Calculated properties

We ran LDA on Li4S5SeSi2 (P1) (remark: doubtful: it includes the strain energy of another functional's geometry) and found that its enthalpy of mixing ΔH_mix from the Cc end members Li2SiSe3 and Li2SiS3 is -2.600 meV per atom.